Simulation summary

Hf2IrPt4Au (P-62m), (10-10) surface; r2SCAN; surface energy γ 2.02 J m⁻²
K₂Te₂S (Cc); r2SCAN; atomic volume 34.3 A^3/atom
Li₂ZnS₂ (lithium zinc sulfide) (R3m); r2SCAN; magnetic moment 0.00 Bohr magnetons per atom
BaGe (Cmcm); r2SCAN+rVV10; magnetic moment 0.00 Bohr magnetons per atom